Computed values

amorphous Ga-Zn oxide (Ga:Zn = 5:1), O atom (bonded to 2 Ga and 1 Zn; 2.68 Å from the defect) at interstitial H (charge -1; as a hydroxyl; nearest metals Ga at 2.4 Å, Ga at 2.6 Å, Zn at 2.6 Å, Ga at 2.7 Å and Zn at 2.9 Å) by HSE06 on r2SCAN geometries (remark: such values missed their lab check; a learned potential made the glass; metals trap two of the electrons; includes a lasting rearrangement of the glass; the sign means little, as η is near 1) → quadrupole coupling C_Q of ¹⁷O 5.05 MHz
amorphous In-Ga-Zn oxide (In:Ga:Zn = 3:2:1), O atom (bonded to 2 In and 1 Ga at 1.83 to 2.22 Å), defect-free, quenched sample 6 by r2SCAN (remark: such values missed their lab check; a learned potential made the glass) → quadrupole coupling C_Q of ¹⁷O 5.11 MHz, field-gradient asymmetry η 0.23
amorphous In-Zn oxide (In:Zn = 2:1), O atom (bonded to 2 In and 2 Zn; 3.51 Å from the defect) at an O vacancy holding one H (charge -1; as H on metal; the missing O was bonded to 3 In and 1 Zn; nearest metals In at 1.9 Å, In at 2.1 Å, In at 2.6 Å, Zn at 2.7 Å and In at 2.9 Å) by LAK on r2SCAN geometries (remark: such values missed their lab check; a learned potential made the glass; it may ionize in a larger cell; metals trap two of the electrons, and in HSE06 such forms are almost never as stable as charge +1; the sign means little, as η is near 1) → quadrupole coupling C_Q of ¹⁷O 2.13 MHz
non-crystalline In–Ga–Zn oxide with [In]:[Ga]:[Zn] = 1:3:6, O atom (bonded to 2 Ga and 1 Zn at 1.89 to 1.94 Å), pristine structure from quench run 6 by r2SCAN (remark: such values missed their lab check; a learned potential made the glass) → quadrupole coupling C_Q of ¹⁷O 5.49 MHz, field-gradient asymmetry η 0.35
a-In-Ga-O (cation ratio In:Ga = 2:1), O atom (bonded to 3 In and 1 Ga; 3.47 Å from the defect) at an O vacancy (charge +2; the missing O was bonded to 2 In and 1 Ga; nearest metals Ga at 2.0 Å, In at 2.3 Å, In at 2.6 Å, Ga at 2.9 Å and Ga at 3.7 Å) by LAK on r2SCAN geometries (remark: such values missed their lab check; a learned potential made the glass) → quadrupole coupling C_Q of ¹⁷O -2.22 MHz
non-crystalline In–Ga–Zn oxide with [In]:[Ga]:[Zn] = 2:3:1, O atom (bonded to 1 In, 1 Ga and 1 Zn; 3.54 Å from the defect) at interstitial H (charge +1; as a hydroxyl; nearest metals Ga at 2.5 Å, Zn at 2.6 Å, Zn at 2.8 Å, In at 2.9 Å and In at 2.9 Å) by HSE06 on r2SCAN geometries (remark: such values missed their lab check; a learned potential made the glass) → quadrupole coupling C_Q of ¹⁷O 5.61 MHz
a-In-Zn-O (cation ratio In:Zn = 1:1), O atom (bonded to 2 In and 1 Zn at 1.94 to 2.21 Å), pristine structure from quench run 6 by r2SCAN (remark: such values missed their lab check; a learned potential made the glass) → quadrupole coupling C_Q of ¹⁷O 4.20 MHz, field-gradient asymmetry η 0.51
amorphous Ga-Zn oxide (Ga:Zn = 1:1), O atom (bonded to 2 Ga and 2 Zn; 3.23 Å from the defect) at interstitial H (charge -1; as H on metal; nearest metals Zn at 1.7 Å, Zn at 1.7 Å, Zn at 3.2 Å, Ga at 3.3 Å and Ga at 3.3 Å) by LAK on r2SCAN geometries (remark: such values missed their lab check; a learned potential made the glass; usually not the lowest form at this charge) → quadrupole coupling C_Q of ¹⁷O -2.47 MHz
amorphous In-Ga oxide (In:Ga = 1:1), O atom (bonded to 2 In and 1 Ga; 3.21 Å from the defect) at interstitial H (charge -1; as H on metal; nearest metals In at 1.8 Å, In at 2.1 Å, In at 3.1 Å, Ga at 3.3 Å and Ga at 3.3 Å) by LAK on r2SCAN geometries (remark: such values missed their lab check; a learned potential made the glass; usually not the lowest form at this charge; includes a lasting rearrangement of the glass) → quadrupole coupling C_Q of ¹⁷O 2.61 MHz
a-Ga-Zn-O (cation ratio Ga:Zn = 2:1), O atom (bonded to 2 Ga and 1 Zn; 3.09 Å from the defect) at an O vacancy (charge +2; the missing O was bonded to 2 Ga and 1 Zn; nearest metals Ga at 2.3 Å, Zn at 2.3 Å, Ga at 2.4 Å, Ga at 3.1 Å and Ga at 3.4 Å) by r2SCAN (remark: such values missed their lab check; a learned potential made the glass) → quadrupole coupling C_Q of ¹⁷O -5.56 MHz, field-gradient asymmetry η 0.86
amorphous Ga2O3, O atom (bonded to 3 Ga; 2.66 Å from the defect) (the higher in coupling of 2 such) at an O vacancy holding one H (charge -1; as H on metal; the missing O was bonded to 3 Ga; nearest metals Ga at 1.5 Å, Ga at 1.8 Å, Ga at 2.2 Å, Ga at 3.3 Å and Ga at 3.4 Å) by r2SCAN (remark: such values missed their lab check; a learned potential made the glass; metals trap two of the electrons) → quadrupole coupling C_Q of ¹⁷O 6.72 MHz, field-gradient asymmetry η 0.38
a-In-Ga-O (cation ratio In:Ga = 1:5), O atom (bonded to 2 In and 2 Ga; 2.94 Å from the defect) at interstitial H (charge -1; as a hydroxyl; nearest metals Ga at 2.3 Å, Ga at 2.7 Å, Ga at 2.7 Å, Ga at 2.7 Å and In at 2.8 Å) by r2SCAN (remark: such values missed their lab check; a learned potential made the glass; metals trap two of the electrons, and in HSE06 such forms are almost never as stable as charge +1; includes a lasting rearrangement of the glass) → quadrupole coupling C_Q of ¹⁷O 1.34 MHz, field-gradient asymmetry η 0.79
non-crystalline In–Ga–Zn oxide with [In]:[Ga]:[Zn] = 3:1:1, O atom (bonded to 3 In; 3.09 Å from the defect) at an O vacancy (charge +2; the missing O was bonded to 1 In and 2 Ga; nearest metals Ga at 2.1 Å, Ga at 2.2 Å, In at 2.8 Å, In at 3.4 Å and In at 3.5 Å) by r2SCAN (remark: such values missed their lab check; a learned potential made the glass) → quadrupole coupling C_Q of ¹⁷O 3.96 MHz, field-gradient asymmetry η 0.28
amorphous In-Zn oxide (In:Zn = 5:1), O atom (bonded to 2 In and 2 Zn; 3.31 Å from the defect) at an O vacancy holding one H (charge -1; as H on metal; the missing O was bonded to 4 In; nearest metals In at 1.9 Å, In at 2.0 Å, In at 2.3 Å, In at 2.9 Å and Zn at 3.7 Å) by r2SCAN (remark: such values missed their lab check; a learned potential made the glass; it may ionize in a larger cell; metals trap two of the electrons, and in HSE06 such forms are almost never as stable as charge +1) → quadrupole coupling C_Q of ¹⁷O -3.16 MHz, field-gradient asymmetry η 0.76
a-In-Zn-O (cation ratio In:Zn = 1:3), O atom (bonded to 1 In and 2 Zn; to 1 In and 3 Zn without the defect; 3.62 Å from the defect) at an O vacancy (charge +2; the missing O was bonded to 4 Zn; nearest metals Zn at 1.5 Å, Zn at 1.9 Å, Zn at 2.8 Å, Zn at 2.9 Å and Zn at 3.0 Å) by HSE06 on r2SCAN geometries (remark: such values missed their lab check; a learned potential made the glass; includes a lasting rearrangement of the glass; the sign means little, as η is near 1) → quadrupole coupling C_Q of ¹⁷O -3.86 MHz
non-crystalline In–Ga–Zn oxide with [In]:[Ga]:[Zn] = 1:1:2, O atom (bonded to 4 Zn; 3.96 Å from the defect) at interstitial H (charge -1; as a hydroxyl; nearest metals Zn at 2.4 Å, Zn at 2.5 Å, Zn at 2.5 Å, Ga at 2.5 Å and Zn at 2.9 Å) by LAK on r2SCAN geometries (remark: such values missed their lab check; a learned potential made the glass; it may ionize in a larger cell; metals trap two of the electrons, and in HSE06 such forms are almost never as stable as charge +1) → quadrupole coupling C_Q of ¹⁷O -1.93 MHz
amorphous In-Ga-Zn oxide (In:Ga:Zn = 4:1:1), O atom (bonded to 4 In; 2.46 Å from the defect) at interstitial H (charge -1; as a hydroxyl; nearest metals Ga at 2.4 Å, In at 2.7 Å, In at 2.7 Å, In at 2.9 Å and In at 3.1 Å) by HSE06 on r2SCAN geometries (remark: such values missed their lab check; a learned potential made the glass; metals trap two of the electrons, and in HSE06 such forms are almost never as stable as charge +1; includes a lasting rearrangement of the glass) → quadrupole coupling C_Q of ¹⁷O 2.88 MHz
a-Ga-Zn-O (cation ratio Ga:Zn = 1:5), O atom (bonded to 4 Zn; 3.79 Å from the defect) at interstitial H (charge -1; as a hydroxyl; nearest metals Zn at 2.3 Å, Zn at 2.3 Å, Zn at 2.4 Å, Zn at 2.4 Å and Zn at 2.5 Å) by LAK on r2SCAN geometries (remark: such values missed their lab check; a learned potential made the glass; it may ionize in a larger cell; metals trap two of the electrons, and in HSE06 such forms are almost never as stable as charge +1; includes a lasting rearrangement of the glass) → quadrupole coupling C_Q of ¹⁷O 1.43 MHz
non-crystalline In–Ga–Zn oxide with [In]:[Ga]:[Zn] = 5:1:3, O atom (bonded to 2 In and 1 Zn; 3.06 Å from the defect) at an O vacancy with one H 2.5 Å away (charge -1; as H on metal; the missing O was bonded to 3 In and 1 Zn; the metals nearest to the vacant site are In at 1.6 Å, In at 1.8 Å, Zn at 2.7 Å, In at 2.7 Å and In at 3.3 Å) by LAK on r2SCAN geometries (remark: such values missed their lab check; a learned potential made the glass; metals trap two of the electrons, and in HSE06 such forms are almost never as stable as charge +1) → quadrupole coupling C_Q of ¹⁷O 4.13 MHz
non-crystalline In–Ga–Zn oxide with [In]:[Ga]:[Zn] = 2:1:2, O atom (bonded to 2 In and 1 Ga at 1.84 to 2.17 Å), pristine structure from quench run 5 by r2SCAN (remark: such values missed their lab check; a learned potential made the glass) → quadrupole coupling C_Q of ¹⁷O 5.57 MHz, field-gradient asymmetry η 0.52
non-crystalline In–Ga–Zn oxide with [In]:[Ga]:[Zn] = 1:1:4, O atom (bonded to 2 Ga and 1 Zn at 1.84 to 2.00 Å), pristine structure from quench run 5 by HSE06 on r2SCAN geometries (remark: such values missed their lab check; a learned potential made the glass) → quadrupole coupling C_Q of ¹⁷O 4.64 MHz
a-Ga-Zn-O (cation ratio Ga:Zn = 1:2), O atom (bonded to 4 Zn; 3.17 Å from the defect) at an O vacancy (charge +2; the missing O was bonded to 2 Ga and 1 Zn; nearest metals Zn at 2.8 Å, Ga at 2.9 Å, Ga at 3.0 Å, Zn at 3.0 Å and Ga at 3.3 Å) by HSE06 on r2SCAN geometries (remark: such values missed their lab check; a learned potential made the glass; includes a lasting rearrangement of the glass) → quadrupole coupling C_Q of ¹⁷O 2.24 MHz
In₂O₃ in the amorphous phase, O atom (bonded to 3 In at 2.04 to 2.09 Å), pristine structure from quench run 5 by HSE06 on r2SCAN geometries (remark: such values missed their lab check; a learned potential made the glass) → quadrupole coupling C_Q of ¹⁷O 5.09 MHz
amorphous In-Ga oxide (In:Ga = 3:1), O atom (of a hydroxyl; neighbours Ga at 2.00 Å (which has 6 O), In at 2.14 Å (6 O); H at 0.979 Å; 0.98 Å from the defect) at interstitial H (charge +1; as a hydroxyl; nearest metals Ga at 2.5 Å, In at 2.5 Å, Ga at 2.7 Å, In at 2.7 Å and Ga at 3.0 Å) by LAK on r2SCAN geometries (remark: such values missed their lab check; a learned potential made the glass; includes a lasting rearrangement of the glass; the sign means little, as η is near 1) → quadrupole coupling C_Q of ¹⁷O 5.51 MHz, field-gradient asymmetry η 0.93